Calculated properties

crystal, system, method, remark, average bond length for the stretching mode [Å]
amorphous SiO2 with 4.1 OH per nm², "band of the Hf-O stretch of OH bonded to Hf (the higher in wavenumber of 2 such; one mode per cell) at the reacting site after the step O-H* + O-Hf(OH)3* → (O)2Hf(OH)2* + H2O (earlier: HfCl4 binds at O-H and loses Cl as HCl, then H2O replaces the grafted group's Cl with OH, releasing HCl (three times)), 1.5 nm² cell", rev-vdW-DF2, "one small patch, and a learned potential made the glass; the product may have lower forms", 1.914
β-Si3N4(0001) with 6.0 NH2 and 6.0 NH per nm², "band of the Si-N stretch of NH2 bonded to Si (mixed with the motion of the slab's own bonds; one mode per cell) at the reacting site before the step N-H* + SiHCl3 → N-SiHCl2* + HCl, 1.5 nm² cell", DFT (PBEsol), -, 1.732
"Si(100)-(2×1), with one H on each dimer atom", "band of the Si-H stretch of SiH bonded to three Si (3 modes per cell) at the reacting site after the step Si-H* + Hf(OMe)4 → Si-Hf(OMe)3* + MeOH, 1.2 nm² cell", rev-vdW-DF2, the product may have lower forms, 1.510
amorphous InGaZnO4 with 6.9 OH/nm², "band of the symmetric Al-C stretch of CH3 bonded to Al (mixed with the rock of CH3 bonded to Al; one mode per cell) at the reacting site after the step O-H* + AlMe3 → O-AlMe2* + CH4, in-plane cell area of 1.2 nm²", rev-vdW-DF2, "one small patch, and a learned potential made the glass; the product may have lower forms", 1.978